Calculated properties

r²SCAN run on fluorite-type cobalt disilicide, point defect Fe_Co (remark: not checked against measurements) finished: relaxation volume ΔV_rel = 0.7 Å3, dE_f/dε for biaxial strain in the (001) plane, tension positive = -7 meV/%, strain coefficient of the formation energy for uniaxial stress along [100], tension positive = -2 meV/%
r²SCAN ΔSCF on r²SCAN+rVV10 geometries run on Si(100)-(2×1):H,OH with one of each on every dimer and all OH along the same edge of the row, Cl atom (in Cl2MoO2; bonded to Mo; accepting an H bond from O; one of 2 alike) of reacted MoO2Cl2 (inserted into a surface Si-Si bond), adsorbed at an areal density of 0.85/nm² (remark: not checked against measurements; other products may be lower; less sure, as electrons probably drifted into a level that the hole pulls down) finished: Cl 2p3/2 core-level shift with respect to Mo-bound Cl in gaseous MoO₂Cl₂ = -3.67 eV, final-state contribution to the Cl 2p3/2 core-level shift relative to Cl bonded to Mo in gas-phase MoO₂Cl₂ = -2.34 eV
optB88-vdW//r²SCAN+rVV10 run on clean Mo(110), reaction Mo-[C3H7Si]* + MoCl5 → Mo-MoCl4* + [C3H7Si]Cl at a full inhibitor layer of trichloro(propyl)silane (bound by Si(nPr)Cl3 → SiC3H7* + 3 Cl*; 2.0 per nm²), surface cell area 1.54 nm² (remark: not checked against measurements; other bonds change too) finished: ΔE_rxn (separated reactants → adsorbed products) = -1.66 eV, overall energy change of reaction from isolated reactants to isolated products = 0.21 eV
transition-state theory on r²SCAN+rVV10 run on a-SiO₂ with an OH site density of 4.1 sites/nm², reaction O-H* + Ru(cymene)(chd) → O-Ru(chd)(cymene·H)* (Ru(cymene)(chd) = (1,3-cyclohexadiene)(p-cymene)ruthenium) at a full inhibitor layer of (dimethylamino)trimethylsilane (bound by SiMe3(NMe2) + H* → SiC3H9* + C2H7N; 2.8 per nm²), 1.45 nm² periodic slab, gas held at 10 Pa (remark: not checked against measurements; from a constrained structure, not a true saddle; includes a rearrangement of the surface; one patch of a glass that a learned potential made; the final products' energy is unknown; the slab has a lower form; with estimated vibrations) finished: log10 of the net turnover frequency in s⁻¹ at 150 °C, neglecting competing reactions = -47.9, log10 of the net turnover frequency in s⁻¹ at 250 °C, neglecting competing reactions = -39.3, log10 of the net turnover frequency in s⁻¹ at 350 °C, neglecting competing reactions = -33.4
r²SCAN-D4//ωB97X-D3(BJ) run on gas-phase dissociative electron attachment e⁻ + CH3CF=CH2 → CH2=CF⁻ + CH3, parent molecule: 2-fluoropropene (remark: not checked against measurements) finished: thermodynamic threshold (T = 0 K) = 2.92 eV
r²SCAN with a full core hole run on InGaZnO₄ in the amorphous phase, O atom (of a hydroxyl; neighbours Zn at 2.04 Å (which has 5 O), Ga at 2.17 Å (6 O), In at 2.32 Å (6 O); H at 0.986 Å; 0.99 Å from the defect) at interstitial H (charge +1; as a hydroxyl; nearest metals Zn at 2.2 Å, In at 2.6 Å, Ga at 2.7 Å, In at 2.8 Å and Ga at 2.9 Å), 1 eV broadening applied, energy calibrant: measured ZnO peak (remark: not checked against measurements; a learned potential made the glass) finished: O K-edge σ_abs at peak 1 of 2 = 1.39 Mb, cross section at the 2nd of 2 maxima in the O K-edge NEXAFS = 1.21 Mb
RPBE ΔSCF on r²SCAN+rVV10 geometries run on pristine TiN(100), C atom (bonded to 2 O, and to N of the surface) of intact adsorbed CO2, adsorbed at an areal density of 0.86/nm² (remark: its lab check passed, but had no case like this) finished: Fermi-referenced C 1s XPS binding energy calibrated to a single measured peak = 287.88 eV
LDA run on polar Pca2₁ phase of HfO₂ with 12.5 cat.% Ti, (001)-oriented film, ε = +2% (biaxial), one Hf₂₈Ti₄O₆₄ special quasirandom structure, monodomain, x1 along the long cell axis, x3 along P referenced to fluorite (remark: not checked against measurements) finished: elastic tensor component C44 = 83 GPa, elastic tensor component C55 = 63 GPa, elastic tensor component C66 = 110 GPa